Simulation summary

With GGA-PBEsol, we obtain for tetragonal (P42/nmc) HfO2 with Gd on 6.25% of the cation sites, Sc on 6.25% of the cation sites and compensating vacancies on 3.12% of the O sites (stress-free, one quasi-random Hf28Gd2Sc2O62 cell) (remark: not checked against measurements; the tetragonal cell is distorted, and is tetragonal only on average) a shortest lattice parameter of the pseudocubic cell of 5.092 Å, a second-longest pseudocubic lattice parameter of 5.095 Å and a longest pseudocubic lattice constant of 5.123 Å.
Calculations on the reaction O-H* + MoO2Br2 → O-MoO2Br* + HBr on amorphous Al2O3 with 7.2 OH per nm² (1.11 nm² cell) with HSE06-D3(BJ)//r2SCAN+rVV10 (remark: r2SCAN+rVV10 missed its lab check on barriers; one patch of a glass that a learned potential made; other bonds change too; the slab has a lower form) yield a transition-state energy referenced to the reactants at infinite separation of -1.16 eV.
Calculations on CoCp2 adsorbed on bare Pt(111) (coverage 0.94 per nm², reacted: split into CoC10H9 (on Pt) and H (on Pt), 1 C-H bond opened) with r2SCAN+rVV10 (remark: this method missed its lab check; other products may be lower) yield a ΔE_ads, reactive, from the gas phase (exothermic < 0) of -2.82 eV.
Calculations on dissociative electron ionisation of an isolated SeHF molecule giving neutral SeH, F⁺ and 2 outgoing electrons with ωB97M-V//ωB97X-D3(BJ) (remark: not checked against measurements) yield a reaction threshold energy from thermochemistry at 0 K of 20.69 eV.
Calculations on the etch step F2(g) → F (on 1 In and 1 O) + F (on 2 In) (F2 breaking its F-F bond) on bare bixbyite In2O3(111) (1.78 nm² cell) with rev-vdW-DF2//r2SCAN+rVV10 (remark: not checked against measurements) yield a binding energy of the reactant to the surface (negative if bound) of -0.50 eV and a reaction energy ΔEr (product relative to isolated reactants) of -2.66 eV.
With ωB97X-D3(BJ), we obtain for gaseous IrH(SiH3)Cl3 (remark: a ground state's spin is unsure; a species has a lower, rearranged form) a μ_tot of 2.30 D.
With rev-vdW-DF2, we obtain for the surface reaction B2(ads) → 2 B(ads) on Si-terminated MoSi₂(112) (tetragonal phase) (remark: not checked against measurements; the surface itself rearranges; an adsorbed atom has sunk below the surface) a ΔEr (each adsorbed species calculated separately) of -0.13 eV.
With LAK on r2SCAN geometries, we obtain for an O atom (bonded to 2 In, 1 Ga and 1 Zn at 1.88 to 2.27 Å) in amorphous InGaZnO_x (In/Ga/Zn molar ratio 3/1/2) (defect-free, melt-quenched sample 2) (remark: such values missed their lab check; a learned potential made the glass; the sign means little, as η is near 1) a C_Q(¹⁷O) of -1.94 MHz.
With CCSD(T)//ωB97X-D3(BJ), we obtain for the gas-phase dissociation MoCpF → MoCp + F (remark: not checked against measurements; some of this molecule's thresholds have a large triples correction) a ΔE_diss(0 K) of 6.58 eV.
With r2SCAN+rVV10, we obtain for F on S's site in free-standing monolayer 1T-SnS2 (remark: depends on the cell's size; a carrier spreads over the cell; such values missed their lab check) a (0/1+) charge transition level above the VBM of 1.55 eV, a (0/1+) charge transition level below the CBM of 0.41 eV and a position of the +1/0 defect transition level relative to E_vac of -5.57 eV.
Calculations on an In atom (bonded to 6 O; 3.84 Å from the defect) at an O vacancy holding one H (charge -1; as H on metal; the missing O was bonded to 3 In and 1 Zn; nearest metals Zn at 1.6 Å, In at 2.1 Å, In at 2.2 Å, In at 3.6 Å and In at 3.7 Å) in amorphous InGaZnO_x (In/Ga/Zn molar ratio 4/1/1) with LAK on r2SCAN geometries (remark: such values missed their lab check, which had only other elements; a learned potential made the glass; it may ionize in a larger cell; metals trap two of the electrons, and in HSE06 such forms are almost never as stable as charge +1; includes a lasting rearrangement of the glass) yield a QCC C_Q for In-115 of 134 MHz.
With LAK ΔSCF on r2SCAN geometries, we obtain for an In atom (neighbours O at 2.11, 2.14, 2.20 and 2.28 Å; H at 1.80 Å; nearest metal Zn at 3.19 Å; 1.76 Å from the defect) at an O vacancy holding one H (charge +1; as H on metal; the missing O was bonded to 1 In, 1 Ga and 1 Zn; nearest metals In at 1.8 Å, Zn at 2.5 Å, Ga at 2.6 Å, In at 3.2 Å and Zn at 3.4 Å) in amorphous InGaZnO_x (In/Ga/Zn molar ratio 1/1/4) (remark: not checked against measurements; a learned potential made the glass; without the cell's charged background, about 0.2 eV higher per unit of positive charge) an In 3d core-level binding energy shift relative to the In average in the defect-free film of 0.19 eV.
Calculations on gaseous CdMe2 with PBE0-D3(BJ) yield a Cd-L bond length (L bound through C) of 2.111 Å, a q(Cd) of the central atom, IAO of 1.11 e and a net Bader charge on the Cd center of 0.73 e.
With r2SCAN+rVV10//rev-vdW-DF2, we obtain for SiClI* → SiI* + Cl* on the Si-terminated NbSi₂(101̄2) surface (remark: not checked against measurements; a pose with a barely broken bond is lower) a ΔEr (each adsorbed species calculated separately) of -0.95 eV.
With LDA on r2SCAN+rVV10 geometries, we obtain for substitutional Mg_Hf defect at the (010) 180° domain wall of Pca2_1 Hf₀.₅Zr₀.₅O₂ (Pbca-like DW, reversed tetragonal mode, in-register polar layers, c-layered cations, q = -2, defect at nonpolar parent position (0, 0, 0), ADW = 53 Å² per defect, DW motion via the through-cation-plane O path) (remark: not checked against measurements; uncorrected for its images' field, which can attract the wall) an activation energy for the domain wall to step through the defect (easier direction) of 0.851 eV, a barrier to the wall stepping through the defect in the less favorable direction of 0.910 eV, an overall energy barrier for the domain wall to pass the defect, easier direction of 0.879 eV and a highest overall energy barrier for domain-wall motion past the defect in the harder direction of 0.910 eV.
With ωB97M-V/C-PCM//B3LYP-D4, we obtain for HF-assisted water attack on SiH₂(SiH₃)–Cl (molecular model of halogen-etched silicon) with Si–Cl bond rupture in aqueous solution (3 additional explicit water molecules, 1 M etchant, associative mechanism) (remark: this method missed its lab check; no saddle was found, so a constrained structure stands in for it) a G(TS1) − G(separated reactants) for Si–O formation at 25 °C of 40.0 kJ/mol.
With r2SCAN+rVV10, we obtain for a Pca2_1 ZrO₂ (101) slab in vacuum (8 cation layers) (Ps along c, 1 × (OH⁻ on the + face, H⁺ on the − face) adsorbed per cell of area 37 Å²) (remark: the same calculation in HSE06 missed its lab check; sensitive to the arrangement of H; the k-mesh can miss a band edge) an ionization energy (IE) from the bulk VBM at the face with positive polarization charge of 6.24 eV and an ionization energy (IE) from the bulk VBM at the face with negative polarization charge of 6.19 eV.
Calculations on LuAlB4 in Pbam (r2SCAN structure, axes c < a < b) with r2SCAN+SOC + Boltzmann transport with a constant mean free path (remark: not checked against measurements) yield a [ρ(B) − ρ(0)]/ρ(0) (orbital, B ⊥ J, mean of three axes, Bλ = 100 T nm) of 5.4 %, a [ρ(B) − ρ(0)]/ρ(0) (orbital, B ⊥ J, mean of three axes, Bλ = 1000 T nm) of 79 %, a longitudinal orbital MR (three-axis average, field × mean free path = 100 T nm) of 2.0 % and a longitudinal orbital MR (three-axis average, field × mean free path = 1000 T nm) of 18 %.
Calculations on the (110) antiphase boundary in ZnSe (zinc selenide) in F4̄3m, no. 216 (after a lateral shift from the ideal structure, 2% in-plane biaxial compressive strain, fault spacing 30 Å) with r²SCAN (remark: not checked against measurements) yield a computed bandgap narrowing of 1.086 eV, a valence band maximum relative to that of the perfect crystal of 0.519 eV and a conduction band offset relative to the perfect crystal (positive upward) of -0.567 eV.
Calculations on thermal atomic layer deposition of ruthenium on the Ru(101̄5) surface with Ru(tmm)(CO)₃ followed by O₃ and then H₂ (doses: 10 Pa for 2 s then 100 Pa for 10 s then 100 Pa for 10 s, with 5 s purges, tmm: trimethylenemethane) with a mean-field microkinetic model on r2SCAN+rVV10//rev-vdW-DF2 (worse than guessing on published processes) (remark: this model missed its lab check; every site acts as a step edge in the model; the precursor already loosens a ligand as it lands; the model has no sink for the precursor's carbon, so any that stays limits growth; no growth of Ru; that may be false, as this functional puts deposition too far uphill; not yet steady) yield a net Ru loading per cycle at T = 100 °C of 0.021 atoms/nm².
Calculations on a Ga atom (bonded to 4 O; 3.89 Å from the defect) at interstitial H (charge -1; as H on metal; nearest metals Ga at 1.7 Å, Ga at 2.0 Å, Ga at 2.5 Å, Zn at 2.9 Å and Ga at 3.1 Å) in amorphous GaZnO_x (Ga/Zn = 5/1) with r²SCAN (remark: not checked against measurements; a learned potential made the glass; usually not the lowest form at this charge; without the cell's charged background, about 0.2 eV higher per unit of positive charge; with the core hole its sign may differ) yield an initial-state ΔBE(Ga 1s) vs. the Ga mean in the defect-free film of 0.11 eV and a Ga 1s BE shift (initial state only, same atom, defective minus pristine) of -0.19 eV.
With r2SCAN-D4/SMD//B3LYP-D4, we obtain for Si-O bond cleavage in Si(OH)₃-OH by HF in aqueous solution (no further explicit waters, etchant at 1 mol/L, an alternative to the lowest path found, associative path) (remark: this method missed its lab check) a free energy of activation ΔG_act (25 °C, max. rise from reactants or any prior minimum) of 89.4 kJ/mol.
With scalar-relativistic Hartree-Fock, we obtain for the yttrium–gold neutral-atom pair in isolation (lowest state found, referenced to the free atoms) (remark: not checked against measurements) a potential energy of interaction with the atoms 1.4 Å apart of 43.45 eV, a potential energy of interaction with the atoms 1.5 Å apart of 28.57 eV, a potential energy of interaction with the atoms 1.6 Å apart of 18.88 eV, a potential energy of interaction with the atoms 1.8 Å apart of 8.220 eV, a potential energy of interaction with the atoms 2 Å apart of 3.152 eV and a potential energy of interaction with the atoms 2.2 Å apart of 0.554 eV.
With rev-vdW-DF2, we obtain for the elementary step AlH(CH₃)₂* → Al(CH₃)₂* + H* over Al/Ni-terminated NiAl(110) with 12.8 Al adatoms per nm² (periodic surface cell of 0.94 square nanometres) (remark: this method puts whole depositions too far uphill; an adsorbed state may be short-lived) a ΔEr (each adsorbed species calculated separately) of 0.24 eV.